Calculated properties

Within BEEF-vdW, Fe incorporated on the Pb sublattice (site 2 of 2) in Pb2NiPtO6 [R3] (on 1 of 6 sublattice sites) (remark: not the ground state) is found to have a near-Fermi-level density of states (DOS, window half-width ≈ 0.4 eV) of 0.344 states/eV per atom, a spin polarization near E_F of -21.73 %, a total magnetization of the cell of 10.21 μ_B and a largest local spin magnetic moment μ_spin of 3.875 μ_B.
Within HSE06+D3(BJ), a 2D form of W4NbS10 [Cm] (1-layer slab) (remark: doubtful: it includes the strain energy of another functional's geometry) is found to have a formation energy of -0.90 eV atom⁻¹.
Within MEAM (force field), NiCoFeMn [I-4m2] is found to have a cell volume per atom of 11.5 Å3/atom.
Within vdW-DF3-opt2, the (11-20) surface of Sc2HfIr2 [P-3m1] (4.5 Å film) (remark: doubtful: it includes the strain energy of another functional's geometry) is found to have a specific surface energy of 1.75 J/m².
Ga incorporated on the Si sublattice (site 2 of 3) in SiC (carborundum) [C2] (on 1 of 15 sublattice sites) was studied in DFT-r2SCAN (remark: doubtful: two programs disagree under PBEsol), where its substitution energy equals -0.59 eV.
Ca incorporated on the Y sublattice in Al6GaYN8 [P-42m] (on 1 of 4 sublattice sites) was studied in DFT-r2SCAN, where its substitution energy equals 2.97 eV.
Sn4Ge6SiC [Cm] was studied in DFT-PBEsol, where its bulk modulus K equals 64 GPa.
Sr substituting for Ca in Ca2Rh3Pt [R-3m] (1 in 8) was studied in optB88-vdW, where its near-Fermi-level density of states (DOS, window half-width ≈ 0.4 eV) equals 0.852 states/eV per atom.
A neutral La vacancy in Ca2La3Sn3 [P63/mcm] (32-atom cell, from the pure elements) was studied in DFT-r2SCAN, where its ΔE_f equals 2.50 eV.
Within DFT-PBEsol, Ga2Fe4Mn2C [P4/mmm] is found to have a bulk modulus K of 193 GPa.
The (110) surface of AuCu4 [I4/m] (8.3 Å film) was studied in DFT-r2SCAN (remark: doubtful), where its near-Fermi-level density of states (DOS, window half-width ≈ 0.2 eV) equals 0.332 states/eV per atom.
Within DFT (LDA), a 2D form of ordered AgBr0.5Cl1.5 [Pm] (5-layer) (remark: doubtful) is found to have a vacuum work function of 6.96 eV.